Simulation summary

optB88-vdW//rev-vdW-DF2 predicts that the reaction HI* → H* + I* on Ir(111) precovered with 1.9 (MeCp) per nm² (periodic surface cell of 1.61 square nanometres) (remark: not checked against measurements) has a reaction energy at infinite separation of the adsorbed species of -1.68 eV.
r2SCAN+rVV10 gives the ligand transfer F* + AlCl(CH3)2 → Cl* + AlF(CH3)2, which hands Cl to a top Al atom (originally bonded to 5 F; already with 2 Cl in place of as many F) on α-AlF3(01-12) at its fivefold site (1.92 nm² cell) (remark: not checked against measurements; other bonds change too) a reaction energy to the adsorbed products, referenced to the separated reactants, excluding desorption of -1.05 eV.
rev-vdW-DF2 gives the reaction Ni(tmeda)Cl2* → Ni(CH3N(CH3)CH2CHN(CH3)CH3)Cl2* + H* on Al-terminated NiAl(100) (tmeda: tetramethylethylenediamine) (remark: this method puts whole depositions too far uphill) a reaction energy at infinite separation of the adsorbed species of -0.35 eV.
rev-vdW-DF2 predicts that the loss of one H atom from adsorbed CH3CH2OH to the Mo(110) surface, leaving CH3CH2O* and H*, at an oxygen precoverage of 10.7 atoms per nm² (periodic surface cell of 1.12 square nanometres) (remark: not checked against measurements; the layer rearranges into a lower form than its reference; the layer has a lower arrangement that the search missed) has a reaction energy at infinite separation of the adsorbed species of -1.20 eV.
RPBE//rev-vdW-DF2 gives the Mo(NH3)I3(ad) → Mo(NH2)(HI)I2(ad) step on the Mo/N termination of β-Mo2N(001) (remark: this method puts whole depositions too far uphill; close to its periodic image, so may depend on the cell's size) a reaction energy at infinite separation of the adsorbed species of 1.03 eV.
r2SCAN+rVV10//rev-vdW-DF2 predicts that dissociation of adsorbed cyclo[CH2CH2CH2CH2CH2CH2CHCH] into cyclo[CH2CH2CH2CHCH2CH2CHCH]* and H* on Pt(111) (remark: not checked against measurements) has a reaction energy at infinite separation of the adsorbed species of -0.18 eV.
r2SCAN+rVV10//rev-vdW-DF2 gives decomposition of adsorbed Hf(NH)F2 to adsorbed HfF2 and adsorbed NH on Hf/N-terminated HfN(100) (remark: this method puts whole depositions too far uphill) a reaction energy at infinite separation of the adsorbed species of 1.37 eV.
r2SCAN+rVV10//rev-vdW-DF2 gives the reaction Ru(PF3)5* → Ru(PF3)4* + PF3* on Ru(0001) precovered with 2.5 I per nm² (1.59 nm² cell) (remark: this method puts whole depositions too far uphill; an adsorbed state may be short-lived; the layer rearranges into a lower form than its reference; the layer has a lower arrangement that the search missed; the search may have missed a lower arrangement of the layer) a reaction energy at infinite separation of the adsorbed species of -3.50 eV.
r2SCAN+rVV10//rev-vdW-DF2 gives the reaction Ti(CH3)2Cp2* → Ti(cyclo[CCHCHCHCH])(CH3)2(Cp)* + H* on Si/Ti-terminated C54-TiSi2(131) (axes a < b < c) (remark: this method puts whole depositions too far uphill; an adsorbate's ring lies on the surface, and has nearly left its metal) a reaction energy at infinite separation of the adsorbed species of 0.06 eV.
RPBE//rev-vdW-DF2 gives N2H4* → 2 NH2* on Cl-precovered Rh(211) (5.6 Cl/nm²) (periodic surface cell of 1.07 square nanometres) (remark: not checked against measurements) a reaction energy at infinite separation of the adsorbed species of -0.49 eV.
rev-vdW-DF2 predicts that CH2NCCH* dissociating to CHCN* + CH2* on Al/Cu-terminated θ-CuAl2 (101) (remark: not checked against measurements) has a reaction energy at infinite separation of the adsorbed species of -0.53 eV.
rev-vdW-DF2 on r2SCAN+rVV10 geometries gives the reaction Ta-N + HBr → Ta-Br + H-N of one molecule with one Ta-N bond in Ta3N5 (amorphous) (one typical site: 2.12 Å bond, attacked Ta with 6 N neighbors, leaving N with 4 Ta neighbors, angles to the bond 88°, 99° and 171°) (remark: the same calculation in r2SCAN+rVV10 missed its lab check on reaction energies; a learned potential made the glass; other bonds change too; the search is unsure in glasses with a metal) an energy of reaction from the separated gas molecule and glass, negative when energetically favored of 2.18 eV.
HSE06-D3(BJ)//r2SCAN+rVV10 gives the etch step (*Si)2SiCl2 + H(g) → (*Si)SiHCl2 + *Si• (H• breaking the Si-Si back bond; once the site has reacted with 1 Cl2) on (2×1) Si0.5Ge0.5(100) with one chlorine atom chemisorbed on each atom of the surface dimers (at a site with one Si that starts bonded to Cl at 2.04, Cl at 2.06, Si at 2.33 and Si at 2.33 Å, whose 2.33 Å bond breaks, 1.22 nm² cell) (remark: not checked against measurements; includes the strain of a crowded layer; one random arrangement of the alloy) an energy of reaction (infinitely separated reactants to product) of -2.03 eV.
rev-vdW-DF2 gives the SiH3Cl* → SiH2Cl* + H* step on Si-terminated NiSi2(111) at a PF3 precoverage of 1.7 nm⁻² (periodic surface cell of 1.15 square nanometres) (remark: not checked against measurements; an adsorbed state may be short-lived) a reaction energy at infinite separation of the adsorbed species of -0.87 eV.
rev-vdW-DF2 predicts that the reaction Al(N(CH3)2)3* + ZrBr4* → Al(N(CH3)2)3Br* + ZrBr3* on Al-terminated D023-ZrAl3(110) (remark: this method puts whole depositions too far uphill) has a reaction energy at infinite separation of the adsorbed species of 0.85 eV.
HSE06-D3(BJ)//r2SCAN+rVV10 predicts that the etch step (*Si)2SiBr2 + Br(g) → (*Si)SiBr3 + *Si• (Br• breaking the Si-Si back bond; once the site has reacted with 1 HBr) on Si(100) 2×1 with both atoms of every dimer bearing one H (in-plane supercell area: 1.18 nm2) (remark: not checked against measurements; the path was followed in a higher electronic state; without the halogen atom's spin-orbit coupling) has a product energy with respect to the separated reactants of -1.29 eV.
rev-vdW-DF2 predicts that the reaction C2H6* → 2 CH3* on Al-terminated Ni2Al3(10-11) (remark: not checked against measurements) has a reaction energy at infinite separation of the adsorbed species of -0.83 eV.
r2SCAN+rVV10//rev-vdW-DF2 gives the reaction W(C2H5)Cl5* + H* → WCl5* + C2H6* on W(110) (remark: this method puts whole depositions too far uphill) a reaction energy at infinite separation of the adsorbed species of -2.69 eV.
r2SCAN+rVV10 gives the etch step (*Ge)GeF3 + H(g) → *Ge• + GeHF3(g) (H• breaking the last Ge-Ge back bond; once the site has reacted with 2 F2) on Ge(110) capped by a monolayer of F, one on each topmost Ge (in-plane supercell area: 1.36 nm2) (remark: not checked against measurements; other bonds change too) a ΔE_rxn (separated reactants → separated products) of -1.58 eV, a reaction energy to the adsorbed products, referenced to the separated reactants, excluding desorption of -2.28 eV and a desorption energy of the volatile product of 0.71 eV.
PBE0-D3(BJ) on r2SCAN+rVV10 geometries gives the reaction Si-CH3 + HBr → Si-Br + CH4 of one molecule with one Si-CH3 bond in porous OSG (SiCOH) network of composition Si27C18O45H54 with three Si atoms for every two methyl groups (average of 3 typical bonds) (remark: the same calculation in r2SCAN+rVV10 missed its lab check on reaction energies; the glass is a bond-switching model) a reaction energy ΔE (from the isolated molecule and bare glass, byproduct released as gas, negative if favorable) of -0.97 eV.
RPBE//rev-vdW-DF2 predicts that the reaction cyclo[C(CCH3)CHCHCHCH]* → cyclo[C(CCH2)CHCHCHCH]* + H* on Co/Si-terminated CoSi2(110) (remark: not checked against measurements; the surface itself rearranges) has a reaction energy at infinite separation of the adsorbed species of 0.72 eV.
optB88-vdW//rev-vdW-DF2 gives the dissociation of adsorbed CHNH to adsorbed CH and NH on Si-terminated HfSi(210) (lattice constants b < c < a) (remark: not checked against measurements) a reaction energy at infinite separation of the adsorbed species of -1.05 eV.
r2SCAN+rVV10//rev-vdW-DF2 gives the reaction Al(Me-amd)(C2H5)* → Al(Me-amd)* + C2H5* on Al/Cu-terminated η2-CuAl(001) (axes b < c < a) (Me-amd: N,N'-dimethylacetamidinate) (remark: this method puts whole depositions too far uphill) a reaction energy at infinite separation of the adsorbed species of 0.84 eV.
RPBE//r2SCAN+rVV10 predicts that the reaction C2H2(g) → C2H2* (addition to dangling bonds; one C atom bonds to each site) at two top atoms that face each other across a trough (bare Si and bare C) on otherwise H-passivated 4H-SiC(11-20) (1.07 nm² simulation cell) (remark: not checked against measurements) has an E_rxn (product vs. separated reactants) of -3.88 eV.
rev-vdW-DF2 on r2SCAN+rVV10 geometries predicts that the reaction Ta-O + HCl → Ta-Cl + H-O of one molecule with one Ta-O bond in Ta2O5 (amorphous) (one site picked for a low-lying product, d(Ta–O) = 1.92 Å, ∠Ta–O–Ta = 132°, attacked Ta bound to 5 O, leaving O to 2 Ta) (remark: the same calculation in r2SCAN+rVV10 missed its lab check on reaction energies; a learned potential made the glass; other bonds change too; the search is unsure in glasses with a metal; the molecule splits at another bond first; the attacked bond doesn't fully break) has an energy of reaction from the separated gas molecule and glass, negative when energetically favored of -0.81 eV.
rev-vdW-DF2//r2SCAN+rVV10 gives the etch step *AlCl + HCl(g) → *AlCl-Cl + H (on 1 O) (HCl splitting its H-Cl bond; once the site has reacted with 1 HCl) on bare α-Al2O3(1-102) slab (lateral cell size: 1.22 nm²) (remark: not checked against measurements; other bonds change too) an energy of reaction (infinitely separated reactants to product) of -1.25 eV.
r2SCAN+rVV10 gives the reaction Zr-O + HBr → Zr-Br + H-O of one molecule with one Zr-O bond in amorphous ZrO2 (at one 1.96 Å bond picked for a low transition state, with the attacked Zr bonded to 6 O, and the leaving O to 2 Zr at an angle of 146° to the bond) (remark: this method missed its lab check on reaction energies; a learned potential made the glass; other bonds change too; the search is unsure in glasses with a metal) an energy of reaction from the separated gas molecule and glass, negative when energetically favored of 0.04 eV.
optB88-vdW//rev-vdW-DF2 gives the reaction Al(C2H5)(acac)* → Al(C2H5)* + acac* on Al/Ru-terminated RuAl(110) (acac: acetylacetonate) (remark: this method puts whole depositions too far uphill) a reaction energy at infinite separation of the adsorbed species of 0.59 eV.
rev-vdW-DF2 predicts that the reaction H2* + F* → HF* + H* on Ru/Si-terminated CsCl-type RuSi(110) precovered with 15.4 F per nm² (periodic surface cell of 0.97 square nanometres) (remark: not checked against measurements; the surface itself rearranges; the layer rearranges into a lower form than its reference; an adsorbed state may be short-lived; the layer has a lower arrangement that the search missed; the search may have missed a lower arrangement of the layer; may include a further rebuilding of the surface; the layer is metastable) has a reaction energy at infinite separation of the adsorbed species of -0.70 eV.
rev-vdW-DF2 predicts that the reaction Zr(cyclo[CCHCHCHCH])Cl3* → ZrCl3* + cyclo[CCHCHCHCH]* on Si-terminated ZrSi2(021) (axes c < a < b) (remark: this method puts whole depositions too far uphill) has a reaction energy at infinite separation of the adsorbed species of -0.33 eV.
HSE06-D3(BJ)//r2SCAN+rVV10 gives the etch step (*N)2TiF2 + HF(g) + H2O(g) → (*N)TiF3 + *NH + H2O(g) (HF breaking the Ti-N back bond, with H2O as the proton's relay; once the site has reacted with 1 HF; Ti in place of the reacting Si atom; the site also has a dative bond to *NH2) on β-Si3N4(0001) with 6.0 NH2 and 6.0 NH per nm² (1.50 nm² cell) (remark: not checked against measurements; other bonds change too) a reaction energy ΔE = E(separated products) − E(separated reactants), best site found of -1.45 eV.
rev-vdW-DF2//r2SCAN+rVV10 predicts that the reaction O-GaEt2* + O → O-GaEt(CH2CH2)* + OH (hydrogen abstraction by a radical; following O-H* + GaEt3 → O-GaEt2* + C2H6; the grafted Ga is bonded to one O and one OH of the surface) on α-cristobalite SiO2(101) with 4.9 single silanols per nm² (1.63 nm² cell) (remark: not checked against measurements) has a ΔE_rxn (separated reactants → separated products) of -0.43 eV.